Calculated properties

Calculations on Cd substituting for Ta in orthorhombic strontium bismuth tantalum oxide [#36] with r2SCAN yield a QTAIM charge of the Cd atom with the defect in the +1 charge state of 1.35 e, a QTAIM charge of the Cd atom with the defect in the 0 charge state of 1.39 e and a QTAIM charge of the Cd atom with the defect in the -3 charge state of 1.35 e.

Calculations on a top Cd atom (originally bonded to 7 F) carrying 2 Br (the surface has 2 F fewer) on CdF2(111) slab (cell area 1.50 nm²) with r2SCAN+rVV10 yield an atomic charge of Cd from Bader analysis of 1.39 e, a sum of the Bader charges of the ligands of -1.04 e, an outward shift of the Cd atom of 0.05 Å, a minimum bond length of the Cd atom to the surface of 2.30 Å and a number of bonds anchoring the cadmium atom to the surface that remain of 5.